First-principles data

At the PET-MAD-S 1.6+D3(BJ) (machine-learned potential) level, Ca4CI4 (I4/mmm) shows a bulk elastic modulus of 39 GPa.